Computed values

We ran OFR2 on Cd substituting for In in InB4P5 (Imm2) (1 in 5) (remark: doubtful: it includes the strain energy of another functional's geometry) and found that its energy of substitution is -0.19 eV.
We ran r2SCAN-L on Ti on the Pt site in NiAs-type PtSn (substitution level 1/16) (remark: doubtful: it includes the strain energy of another functional's geometry) and found that its energy of substitution is 1.06 eV.
We ran optB88-vdW on I on the Te site (3-fold site) in Sb2SnTe4 (R-3m) (substitution level 1/16) (remark: doubtful: it includes the strain energy of another functional's geometry) and found that its energy of substitution is -0.11 eV.
When Hf substituting for Ti (next to 3 Al, 12 Mn and 1 Ti) in Ti3Mn8Al (P3m1) (1 in 9) is calculated with PET-OMAD-S (machine-learned potential), the energy of substitution is 0.22 eV.
We ran mBEEF on O on the N site (next to 1 C) in C4MnN6 (P42/mnm) (substitution level 1/24) (remark: not the ground state; doubtful: it includes the strain energy of another functional's geometry) and found that its energy of substitution is -1.17 eV.
We ran PBEsol on Ni substituting for Ir (next to 10 Ir and 2 Ti) in TiIr7 (Fm-3m) (1 in 28) and found that its energy of substitution is 0.23 eV.
When Mn on the As site (4-fold site) in As4Cd2Ge (Pnma) (substitution level 1/16) is calculated with optPBE-vdW (remark: doubtful: it includes the strain energy of another functional's geometry), the energy of substitution is 2.08 eV.
We ran GAM on Lu on the Ti site in O2Ti-II (substitution level 1/16) (remark: doubtful: it includes the strain energy of another functional's geometry) and found that its energy of substitution is 1.27 eV.
We ran HSE06 on Ti on the Hf site (site 2 of 2) in C6Hf2Ta3V (P3m1) (substitution level 1/8) (remark: doubtful: it includes the strain energy of another functional's geometry) and found that its energy of substitution is -0.05 eV.
When In substituting for Al in Ca3Al2Si2 (C2/m) (1 in 10) is calculated with HSE06, the energy of substitution is 0.17 eV.
We ran LDA on O substituting for B in CrB4 (Immm) (1 in 24) (remark: doubtful: it includes the strain energy of another functional's geometry) and found that its energy of substitution is 1.26 eV.
We ran PBEsol on Na on the Ca site in cubic antiperovskite Ca3GeO (substitution level 1/24) (remark: doubtful: a reported test of magnetic order or of stability may not show what is said of it) and found that its energy of substitution is 0.88 eV.